Calculated properties

barium hafnium oxide (Ba2Hf3O8) (space group C2/m, no. 12), (110)-oriented surface, 11.4-Å-thick slab by r²SCAN → CBM depth below vacuum 1.08 eV
vanadium ruthenium silicide (VRu3Si2) (space group P4/mmm, no. 123), (110)-oriented surface, 4.1-Å-thick slab by r²SCAN → workfunction 4.85 eV
silica (space group C2/m, no. 12), hydrogen replacing oxygen (site 4 of 8), site fraction 1/24 by PBEsol → total magnetic moment per cell 1 Bohr magnetons, highest spin magnetic moment among all atomic sites 0.093 Bohr magnetons
gamma-indium monoselenide, copper replacing selenium (site 1 of 2), site fraction 1/14 by LDA (remark: doubtful: it includes the strain energy of another functional's geometry) → substitutional energy 3.03 eV
lanthanum yttrium silicide (LaYSi2) (space group Amm2, no. 38) by HSE06 → electronic DOS in a window of about ±0.4 eV centered on the Fermi energy 0.534 states/eV per atom, modulus of rigidity (Hill average) 56.37 GPa, VRH Young's modulus 136.6 GPa, highest phonon frequency at q = 0 for the cell used in the calculation 345.5 cm⁻¹, mixing energy relative to LaSi and YSi in the Cmcm structure 36.63 meV per atom, ν (Hill average) 0.212
Sc5GaN6 (space group Pmmm), O substituting for N (site 2 of 4), 1 in 24 by PBEsol → substitutional energy -3.12 eV
ScY4SiTe5 (space group C2/m, no. 12) by HSE06 → electronic DOS in a window of about ±0.4 eV centered on the Fermi energy 0.220 states/eV per atom
W4AlIn3O16 (space group P-1) by r²SCAN → mean atomic volume 11.7 Å^3/atom